Task: estimate the DFT-HSE06 result for PtSi₃Sr [I4mm, no. 107] (at 5 GPa).
Answer: density of states within about 0.2 eV of the Fermi energy 0.249 states/eV per atom

Q: What does r2SCAN+SOC give for Y3InN [Pm-3m] (+2.25% biaxial strain in the (001) plane)?
A: The density of states within about 0.2 eV of the Fermi energy is 0.420 states/eV per atom, the strain energy per atom is 13.65 meV atom⁻¹ and the mean in-plane stress σ∥ (positive = tensile) is 4.165 GPa.